With hybrid DFT (HSE06), we obtain for F on O's site next to interstitial H in monoclinic HfO2 (space group P21/c) (on the O site with 3 Hf neighbours at a mean 2.08 Å, net spin 0 μB at charge 0 and 1 μB at charge -1) (remark: one charge is never the lowest (negative U); the host also self-traps holes; such energies were too low in their lab check) a vertical PL energy, valence band hole captured by the defect at q = -1 of 4.63 eV.